a-SiO₂ with 4.1 surface OH sites per nm², band of the rock of CH3 bonded to C (mixed with the rock of CH3 bonded to N; one mode per cell) at the reacting site after the step (O)2Hf(NEtMe)2* + H2O → (O)2Hf(NEtMe)(OH)* + HNEtMe (earlier: Hf(NEtMe)4 binds at O-H and loses NEtMe as HNEtMe, then the grafted group loses NEtMe as HNEtMe to another O-H), 1.5 nm² surface cell
functional: rev-vdW-DF2
remark: such values missed their lab check in r2SCAN+rVV10; one small patch, and a learned potential made the glass; the product may have lower forms
harmonic wavenumber: 1067 cm-1